Simulation summary

* rhombohedral Ti₂Co₃Ni (R3̄m), titanium-site manganese (Mn_Ti), substituted fraction x = 1/8: r²SCAN (remark: doubtful: the cells may be in different spin or electronic states, so their differences needn't come from the stated change) lattice constant a 4.653 Å, lattice constant c 11.90 Å, mean distance from the doped site to its 16 nearest neighbours 2.790 Å, change in volume per atom 3.757 %
* Zr2IrCo3 (R-3m): r²SCAN lattice constant a 4.888 Å, lattice constant c 12.40 Å
* orthorhombic La₂Pd₄AuSb₃ (C222), palladium-site lithium (Li_Pd) (site 2 of 3), substituted fraction x = 1/12: GGA-PBEsol lattice constant a 6.307 Å, lattice constant b 6.423 Å, lattice constant c 10.69 Å, mean distance from the doped site to its 4 nearest neighbours 2.677 Å, change in volume per atom -0.194 %
* hexagonal diuranium trinitride: GGA-PBEsol lattice constant a 3.659 Å, lattice constant c 5.668 Å; vs observed: a = 3.696 Å (β, La2O3 type, substoichiometric U2N3-x)
* tetragonal Ag₂Bi₂O₂SSe (P4mm), sulfur-site chlorine (Cl_S), substituted fraction x = 1/4: r2SCAN+D3(BJ) lattice constant a 3.976 Å, lattice constant c 9.294 Å, mean distance from the doped site to its 4 nearest neighbours 2.853 Å, change in volume per atom 1.429 %
* cubic VCr₄Al (F4̄3m), chromium-site tungsten (W_Cr), substituted fraction x = 1/16: r²SCAN lattice constant a 6.723 Å, mean distance from the doped site to its 6 nearest neighbours 2.447 Å, change in volume per atom 2.151 %
* spinel nickel orthogermanate, nickel-site tin (Sn_Ni), 25% Sn substitution: r²SCAN lattice constant a 8.491 Å, mean distance from the doped site to its 6 nearest neighbours 2.112 Å, change in volume per atom 10.12 %
* hexagonal Zr₅AlC₂ (P6̄m2), aluminum-site tin (Sn_Al), substituted fraction x = 1/4: r²SCAN lattice constant a 3.311 Å, lattice constant c 15.33 Å, mean distance from the doped site to its 12 nearest neighbours 3.199 Å, change in volume per atom 0.478 %
* trigonal Sr₃VSi₂O₈ (P3̄m1), silicon-site tin (Sn_Si), substituted fraction x = 1/6: r²SCAN lattice constant a 5.521 Å, lattice constant c 7.051 Å, mean distance from the doped site to its 4 nearest neighbours 1.910 Å, change in volume per atom 3.118 %
* RuPdGaAl (Pmmm), Hg substituting for Ga, 1 in 8: r²SCAN lattice constant a 3.110 Å, lattice constant b 4.228 Å, lattice constant c 4.229 Å, mean distance from the doped site to its 8 nearest neighbours 2.710 Å, change in volume per atom 1.652 %
* tetragonal YFe₂Ga₂C (P4/mmm), yttrium-site zirconium (Zr_Y), substituted fraction x = 1/4: r²SCAN lattice constant a 3.821 Å, lattice constant c 5.446 Å, mean distance from the doped site to its 18 nearest neighbours 3.087 Å, change in volume per atom -1.542 %
* CaNi4O8 (R-3m), Sb substituting for Ni (site 1 of 2), 6.25% Sb: GGA-PBEsol lattice constant a 5.709 Å, lattice constant c 16.40 Å, mean distance from the doped site to its 6 nearest neighbours 1.993 Å, change in volume per atom 1.104 %